Simulation summary

Formula  Space group  Theory  Density of states within about 0.4 eV of the Fermi level [states/eV per atom]
CMoNZr  P31m  DFT (LDA)  0.456